crystal  space group  case  functional  remark  surface energy σ [J/m²]
Mg4Pt5Al  P4/mmm  (110) surface, 8.3 Å film  PET-OMAD-S (machine-learned potential)  -  1.48
Ti5Ru4Rh  P4/mmm  (110) surface, 4.3 Å film  optB88-vdW  doubtful: it includes the strain energy of another functional's geometry  2.45
Mg3ZnAl  C2/m  (100) surface, 10.4 Å film  DFT-LDA  doubtful: it includes the strain energy of another functional's geometry  0.70
Ti5Ru4Al  P4/mmm  (110) surface, 6.5 Å film  hybrid DFT (HSE06)  doubtful: it includes the strain energy of another functional's geometry  2.61
orthorhombic Cd$_{2}$HgTe$_{3}$  Pmn2$_{1}$  (100)-oriented surface, 6.9 Å film  r²SCAN+rVV10  -  0.34
tetragonal NbNi$_{2}$Al$_{3}$  P4/mmm  (110)-oriented surface, 4.0 Å film  hybrid DFT (HSE06)  doubtful: it includes the strain energy of another functional's geometry  1.85
hexagonal Ti$_{4}$InSnC$_{2}$  P-6m2  (11-20)-oriented surface, 4.7 Å film  HSE12s  doubtful: it includes the strain energy of another functional's geometry  2.31
SrRuOsO6  P312  (11-20) surface, 7.9 Å film  mBEEF  doubtful: it includes the strain energy of another functional's geometry  0.87
oP10-CrB$_{4}$  -  (001)-oriented surface, 8.5 Å film  BEEF-vdW  doubtful: it includes the strain energy of another functional's geometry  3.32
tetragonal LaPtAuSi$_{2}$  P4/nmm  (100)-oriented surface, 12.9 Å film  PET-OMat-S (machine-learned potential)  -  1.14
tetragonal BaPd$_{2}$InGe  P4/nmm  (100)-oriented surface, 4.5 Å film  PET-OMAD-S (machine-learned potential)  -  0.71
tetragonal SrRhCoSi$_{2}$  I-4m2  (100)-oriented surface, 6.0 Å film  hybrid DFT (HSE06)  doubtful: it includes the strain energy of another functional's geometry  1.60